Formula & Space group & Method & Result \\
\hline
BaCoSi2 & Pmmn, no. 59 & r2SCAN meta-GGA & 44 component of the elastic stiffness tensor in Voigt notation 47.5 GPa; 55 component of the elastic stiffness tensor in Voigt notation 5.2 GPa; 66 component of the elastic stiffness tensor in Voigt notation 74.1 GPa \\
La3Mo2O10 & P1, no. 1 & r²SCAN+U & 24 component of the elastic stiffness tensor in Voigt notation 12.8 GPa; 25 component of the elastic stiffness tensor in Voigt notation -1.8 GPa; 26 component of the elastic stiffness tensor in Voigt notation -13.8 GPa; 34 component of the elastic stiffness tensor in Voigt notation -11.4 GPa; 35 component of the elastic stiffness tensor in Voigt notation -18.9 GPa; 36 component of the elastic stiffness tensor in Voigt notation -12.8 GPa \\
praseodymium orthotantalate (PrTaO4) & P21/c, no. 14 & r2SCAN meta-GGA & 11 component of the elastic stiffness tensor in Voigt notation 197 GPa; 12 component of the elastic stiffness tensor in Voigt notation 90.7 GPa; 13 component of the elastic stiffness tensor in Voigt notation 84.1 GPa; 22 component of the elastic stiffness tensor in Voigt notation 295 GPa; 23 component of the elastic stiffness tensor in Voigt notation 133 GPa; 33 component of the elastic stiffness tensor in Voigt notation 280 GPa \\
Ba2AgSn2 & C2/m & r2SCAN meta-GGA & 44 component of the elastic stiffness tensor in Voigt notation 24.3 GPa; 55 component of the elastic stiffness tensor in Voigt notation 18.6 GPa; 66 component of the elastic stiffness tensor in Voigt notation 15.6 GPa; 15 component of the elastic stiffness tensor in Voigt notation -6.0 GPa; 25 component of the elastic stiffness tensor in Voigt notation 0.6 GPa; 35 component of the elastic stiffness tensor in Voigt notation -5.0 GPa \\